{"formula": "monoclinic HfO2", "sg": "P21/c", "case": "Lu on Hf's site next to S on O's site, charge 0, spin 1/2, on the O site with 3 Hf at a mean 2.08 Å, about C1 symmetry, nucleus: Lu with 6 O at 2.14 to 2.31 Å and 1 S at 2.89 Å, part of the defect, 2.89 Å from the atom with the most spin", "xc": "r²SCAN on HSE06 geometries", "remark": "this charge is never the stable one", "net spin on the atom (in its Voronoi cell) [electrons]": 0.022}